{"formula": "trigonal MnCu6Fe2F18", "sg": "P321", "xc": "PBE+U", "largest spin moment on one atom [μB]": 4.660}
{"formula": "trigonal Mo3ReS7Se", "sg": "P3m1", "case": "biaxial ε_∥ = +1%, (0001) plane", "xc": "PBE+D3(BJ)", "largest spin moment on one atom [μB]": 0.423, "energy relative to the unstrained cell [meV/atom]": 1.737, "mean in-plane stress, positive in tension [GPa]": 1.968}
{"formula": "Pb2BiVO6", "sg": "P4/mmm", "case": "at 12 GPa", "xc": "hybrid DFT (HSE06)", "remark": "not the ground state", "largest spin moment on one atom [μB]": 0.791}
{"formula": "MnAl2B6", "sg": "C2/m", "xc": "DFT (PBEsol)", "remark": "doubtful", "largest spin moment on one atom [μB]": 1.762}
{"formula": "tetragonal KCeIrO4", "sg": "I4mm", "xc": "DFT (r2SCAN)", "largest spin moment on one atom [μB]": 0.230}
{"formula": "trigonal Ge2V2Te5", "sg": "P-3m1", "xc": "hybrid DFT (HSE06)", "largest spin moment on one atom [μB]": 2.097}
{"formula": "hexagonal SrFe9As3P2", "sg": "P6_3/mmc", "xc": "DFT (PBE)", "largest spin moment on one atom [μB]": 2.050}
{"formula": "NaFeO2", "sg": "R-3m", "case": "spins alternating (10-11) planes", "xc": "DFT (LDA)", "largest spin moment on one atom [μB]": 0.943, "energy relative to the ferromagnetic start [meV per Fe atom]": 44.97, "measured": "NaFeO2 (β, Pna21): ordered moment 4.2 μB (for Fe, 290 K)"}
{"formula": "monoclinic LaMn2O4", "sg": "C2/c", "xc": "DFT (r2SCAN)", "largest spin moment on one atom [μB]": 4.410}
{"formula": "tetragonal EuGa3Al", "sg": "I4mm", "case": "+2.4% strain applied along the [001] axis", "xc": "DFT (PBE)", "largest spin moment on one atom [μB]": 6.564, "energy relative to the unstrained cell [meV/atom]": 2.864, "uniaxial stress, positive in tension [GPa]": 1.910}
{"formula": "CuInSn2O6", "sg": "Pmm2", "case": "+1.2% uniaxial strain along [001]", "xc": "HSE03", "largest spin moment on one atom [μB]": 0.074}
{"formula": "Ba2LaIrO6", "sg": "R-3", "case": "+2.4% biaxial strain in the (0001) plane, other dimensions held", "xc": "hybrid DFT (HSE06)", "largest spin moment on one atom [μB]": 1.306}
{"formula": "rhombohedral Sr2LaFeO6", "sg": "R-3", "xc": "MS2", "largest spin moment on one atom [μB]": 2.439}
{"formula": "CuFeC2O6", "sg": "R-3", "case": "on the lattice of MnFeC2O6", "xc": "AM05+U", "largest spin moment on one atom [μB]": 4.198}
{"formula": "orthorhombic InV3O8", "sg": "Pnnm", "xc": "DFT (r2SCAN)", "largest spin moment on one atom [μB]": 1.780}
{"formula": "NaCl-type GdBi", "case": "ε_biax = +1.6% in the (111) plane, all other strains zero", "xc": "r2SCAN+D4", "largest spin moment on one atom [μB]": 6.795, "energy relative to the unstrained cell [meV/atom]": 5.781, "mean in-plane stress, positive in tension [GPa]": 1.922}
{"formula": "rutile VO2", "sg": "P42/mnm", "case": "spins alternating (101) planes", "xc": "LDA+U", "largest spin moment on one atom [μB]": 0.945}
{"formula": "monoclinic BiMn2VO7", "sg": "Cm", "case": "biaxial ε_∥ = -2%, (001) plane", "xc": "LAK", "largest spin moment on one atom [μB]": 3.731}
{"formula": "tetragonal BaLa2FeO5", "sg": "P4/mbm", "xc": "DFT (r2SCAN)", "largest spin moment on one atom [μB]": 3.570}
{"formula": "monoclinic FeNi4Ag3O8", "sg": "C2/m", "xc": "DFT (r2SCAN)", "largest spin moment on one atom [μB]": 3.960}
{"formula": "orthorhombic FeTaO4", "sg": "F222", "xc": "mBJ", "largest spin moment on one atom [μB]": 4.065, "measured": "FeTaO4 (P42/mnm): ordered moment 2.96 μB (for Fe, 77 K)"}
{"formula": "tetragonal KGdSn2O6", "sg": "P4/mmm", "xc": "rSCAN", "largest spin moment on one atom [μB]": 6.760}
{"formula": "hexagonal Lu2Fe12P7", "sg": "P-6", "xc": "DFT (PBE)", "largest spin moment on one atom [μB]": 1.300}
{"formula": "Gd4CuCoO8", "sg": "Cmmm", "xc": "PBE+U", "largest spin moment on one atom [μB]": 6.850}
{"formula": "cubic Cs2NaFeF6", "sg": "Fm-3m", "xc": "hybrid DFT (HSE06)", "largest spin moment on one atom [μB]": 4.331}
{"formula": "monoclinic NiVAsO6", "sg": "Cc", "xc": "hybrid DFT (HSE06)", "largest spin moment on one atom [μB]": 1.695}
{"formula": "lithium niobate-type TiFeO3", "xc": "DFT (PBE)", "largest spin moment on one atom [μB]": 3.435, "energy relative to the Cmcm structure [meV/atom]": -107.3, "measured": "TiFeO3 (R-3): ordered moment 4 μB (for Fe, approximate, neutron diffraction)"}
{"formula": "CrBr3", "case": "two-dimensional crystal", "xc": "PW91", "largest spin moment on one atom [μB]": 2.777}
{"formula": "trigonal V2RhPd2Ga", "sg": "P-3m1", "xc": "DFT (PBE)", "largest spin moment on one atom [μB]": 0.840}
{"formula": "rhombohedral As2FeGaO6", "sg": "R3", "xc": "DFT (PBEsol)", "largest spin moment on one atom [μB]": 3.956}
{"formula": "cubic Rb2MnF6", "case": "biaxial ε_∥ = +1.6%, (111) plane", "xc": "DFT (PBEsol)", "largest spin moment on one atom [μB]": 2.694, "energy relative to the unstrained cell [meV/atom]": 0.430, "mean in-plane stress, positive in tension [GPa]": 0.493}
{"formula": "orthorhombic Cd2MnSeTe2", "sg": "Imm2", "case": "biaxial ε_∥ = -1%, (001) plane", "xc": "hybrid DFT (HSE06)", "largest spin moment on one atom [μB]": 4.469}